| compound | symmetry | experiment | functional | calculated least direct gap with spin-orbit coupling [eV] |
|---|---|---|---|---|
| CsGeIBr₂ | P4/mmm, no. 123 | - | r²SCAN+rVV10 | 0.31 |
| SnS₂ | R3̄m, no. 166 | SnS2 (CdI2 type (C6), P-3m1): smallest direct gap 2.88 eV (direct transition, optical absorption) | r²SCAN+rVV10 | 1.95 |
| LiTl₂CuTe₂ | Ibam, no. 72 | - | r²SCAN+rVV10 | 0.56 |
| Na₄PbGe₂Te₆ | C2, no. 5 | - | r²SCAN+rVV10 | 1.32 |
| Rb₅AuOBr₂ | Cmcm, no. 63 | - | r²SCAN+rVV10 | 1.70 |
| K2TlTaO4 | Fmm2 | - | r2SCAN | 3.41 |
| BiIn₂SbO₈ | Cmmm, no. 65 | - | r2SCAN | 0.34 |
| AuScS₂ | C2/c, no. 15 | - | r2SCAN | 1.34 |
| BaAu₂SnSe₃S | P1, no. 1 | - | r²SCAN+rVV10 | 0.94 |
| Ca₂Cu₂ThS₅ | C2/m, no. 12 | - | r2SCAN | 1.32 |
| BaPb₄Te₅ | Immm, no. 71 | - | r²SCAN+rVV10 | 0.54 |
| Sn4SiTe6 | Cc | - | r²SCAN+rVV10 | 0.57 |
| C₈H₆Br₂HgN₄ | P2₁/c, no. 14 | - | r²SCAN+rVV10 | 2.20 |
| RaSr4Cl10 | R-3m | - | r²SCAN+rVV10 | 5.86 |
| PbGeO₃ | R3̄, no. 148 | - | r2SCAN | 3.25 |
| K2ZnPb | Cmcm | - | r2SCAN | 0.73 |
| C16H26Cl2N4O4Pt | P-1 | - | r²SCAN+rVV10 | 1.97 |
| ZnSbF₅ | Cc, no. 9 | - | r2SCAN | 4.53 |
| Li₈HfO₆ | R3̄, no. 148 | - | r2SCAN | 6.30 |
| Cs₂UO₂F₄ | C2/m, no. 12 | - | r2SCAN | 2.64 |
| ordered GaI₀.₈Br₀.₂ | I4, no. 79 | - | r²SCAN+rVV10 | 1.43 |
| Ba₄PaIr₃O₁₂ | R3̄m, no. 166 | - | r2SCAN | 0.88 |
| K₂ZrTeSe₂ | Cmcm, no. 63 | - | r²SCAN+rVV10 | 1.09 |
| Ba₃Bi₂Te₂S₄ | R3̄m, no. 166 | - | r²SCAN+rVV10 | 0.20 |
| Tl₂BiInBr₆ | R3, no. 146 | - | r²SCAN+rVV10 | 1.25 |
| ordered W₀.₇₅Mo₀.₂₅SeS | P3m1, no. 156 | - | r²SCAN+rVV10 | 0.74 |
| Ba₃LaIrO₆ | R3̄c, no. 167 | - | r2SCAN | 1.87 |
| BaZnOTe | P3m1, no. 156 | - | r²SCAN+rVV10 | 2.21 |
| CsKSnO₃ | C2/c, no. 15 | - | r2SCAN | 2.83 |
| YAgSnTe₃ | P2₁/m, no. 11 | - | r²SCAN+rVV10 | 1.15 |
| AgAuBr2 | C2/m | - | r²SCAN+rVV10 | 2.18 |
| Tl2CaO2 | R-3m | - | r²SCAN+rVV10 | 1.93 |